Computed values

We ran GGA-PBEsol on TaRhAuMn (I-4m2) and found that its cell volume per atom is 14.8 Å³ per atom. When rhombohedral Mn5SSe3Te (R3m) is calculated with r²SCAN (remark: not the ground state), the formation energy per atom is -0.83 eV atom⁻¹.